Simulation summary

crystal	case	method	remark	E_t − E_v (0/-1), a-SiO₂ [eV]	E_CBM(a-SiO₂) − ε(0/-1) [eV]
nitrogen on the oxygen site near the interface of SiO₂ on polar-face Al₀.₂₅Ga₀.₇₅N	5.6 Å into amorphous SiO₂ from interface 1 (metal-polar Al₀.₂₅Ga₀.₇₅N(0001)/SiO₂), site bonded to 2 Si	DFT-HSE06	one site in one model; this method missed its lab check	3.57	3.90
H_i near the interface of nitrided SiO₂ with polar-face 4H-SiC	in amorphous SiO₂, 0.3 Å from interface 2 (nitrided SiO₂ on C-face 4H-SiC(0001̄)), bonded to 1 N for q = +1 and 1 C for q = -1	DFT-HSE06	one site in one model; a metastable level; includes a wider rearrangement of the stack; its rebonding leaves an atom further out short of a bond; this method missed its lab check	3.77	3.71